Computed values

We ran DFT (PBE) on Pt₃Fe₃TaSc [P4̄m2, tetragonal] (+2% biaxial strain parallel to (001)) and found that its strain perpendicular to the (001) plane is -2.283 %.

We ran r2SCAN meta-GGA on Sc₂AsPO₈ [I4̄m2, tetragonal] (-1.5% biaxial strain parallel to (001)) and found that its strain perpendicular to the (001) plane is 0.972 %.

We ran DFT (PBEsol) on ordered Sr₀.₅Ba₀.₅TiO₃ [P4/mmm, tetragonal] (-1% biaxial strain parallel to (001)) and found that its strain perpendicular to the (001) plane is 0.665 %.

When Ti₂ZrPb₃O₉ [P4mm, tetragonal] (+1.5% biaxial strain parallel to (001)) is calculated with DFT (PBEsol), the strain perpendicular to the (001) plane is -2.321 %.